{"compound": "CdSnAs2", "space_group": "R-3m", "system": "(11-20) surface, 6.0 Å film", "method": "optB88-vdW", "DOS within ~0.2 eV of EF [states/eV per atom]": 0.806}